formula; case; functional; remark; result
B substituting for Si at the PtSi(110)/Si(111) interface; 0.65 × 10¹⁴ atoms per square centimeter; r2SCAN; "an idealized interface; this method failed its lab check"; "energy of segregation from the silicon interior to the interface -0.76 eV; energy of segregation to the interface from within PtSi -1.15 eV; Schottky barrier height change for electrons relative to the clean interface 0.21 eV"
TiPt8/AlGaN2 (0001); -; r2SCAN; -; interface energy 0.70 J/m^2
ZrPd3 on AlGaN2(0001); -; r²SCAN with HSE06 band edges; this method failed its lab check; "n-type SBH 1.90 eV; p-type SBH 2.28 eV"
crystalline Rh3Hf–a-ZrO2 interface, with 2 interfacial O atoms per nm²; -; r²SCAN with HSE06 band edges; "a learned potential made the glass; doubtful"; p-type SBH 3.496 eV
LaC2 on In2AsP(001); -; r2SCAN; -; interface energy -0.04 J/m^2
amorphous Ge0.5Ti0.5O1.45N0.36 on Si; -; r2SCAN; "a learned potential made the glass; this method failed its lab check"; "insulator density 3.577 g cm⁻³; insulator's high-frequency relative permittivity ε∞ 3.933"
a-Ge0.9Ta0.1O2.05/GaN interface; -; r²SCAN with hybrid band edges; "a learned potential made the glass; this method failed a lab check: barrier for electrons"; CBO (insulator − the semiconductor) 1.161 eV
Lu3Si5 on InAlAs2(001); -; r²SCAN with HSE06 band edges; "this method failed a lab check: a barrier's change between two contacts on one III–V crystal; this method failed a lab check: a barrier's change between two nitrides or other such compounds on Si or Ge"; "n-type SBH 0.87 eV; p-type SBH 0.49 eV"
crystalline NbN on amorphous Al2O3 with 4.5 O/nm² between them; -; r²SCAN with HSE06 band edges; "a learned potential made the glass; doubtful"; p-type SBH 3.028 eV
I4/mmm MoSi2(101) on P3121 Te(10-10); -; r²SCAN+rVV10 with HSE06 band edges; this method failed a lab check: a barrier's change between two metals on one substrate; "n-type SBH 0.20 eV; p-type SBH 0.22 eV"
Te (10-10)/NaMgF3 (001) heterojunction; -; r²SCAN+rVV10 with HSE06 band edges; -; "VBO (film − the substrate) 5.55 eV; CBO (film − the substrate) -3.64 eV"
LaxBi1−xScO3 (x = 0.5)/SrHfO3 heterojunction (substrate: KTa0.25Sb0.75O3(001)); -; a dielectric-dependent hybrid with spin–orbit coupling; -; "VBO (first layer − the second layer) 1.364 eV; calculated bandgap of the first layer 3.796 eV; calculated bandgap of the second layer 6.290 eV"
P63/mmc InSe(0001) on F-43m CdS(111)A; -; r²SCAN+rVV10; -; "ideal work of separation 0.37 J/m^2; shortest nearest-neighbour distance across the interface 3.03 Å; interfacial dipole energy -0.39 eV"
ScNi2Ga/O-terminated diamond (100); -; r2SCAN; -; interface energy -4.36 J/m^2
amorphous Nb1O1.52N0.65 on 4H-SiC; -; r²SCAN with hybrid band edges; a learned potential made the glass; VBO (semiconductor − the insulator) 1.042 eV
film of BiSe2 (100) on cubic C (110); -; r²SCAN+rVV10; -; shortest nearest-neighbour distance across the interface 2.04 Å